Simulation summary

Calculations on Ti at the (310)[001] Σ5 STGB of bcc Mo (substituting for Mo, 1.27 solute atoms per nm²) with LAK + Landauer transport (remark: the same calculation in r2SCAN missed its lab check on pure metals' clean boundaries; the solute hardly binds there; the solute's site lies off the boundary plane; may not be converged) yield a specific resistance added to the clean boundary's of 0.055 fΩ m², a specific resistance of 0.758 fΩ m², a mean electron reflection probability of 47.3 % and a Landauer conductance per area of 0.6235 ×10¹⁵ S/m².